DFT results

PoSbBr (P3m1) / DFT-LDA / formation energy -0.49 eV atom⁻¹